Calculated properties

| Compound | Symmetry | Functional | E_surf [J/m2] |
|---|---|---|---|
| rhombohedral RhBO3 (10-14) | R-3c | r2SCAN meta-GGA | 1.4 |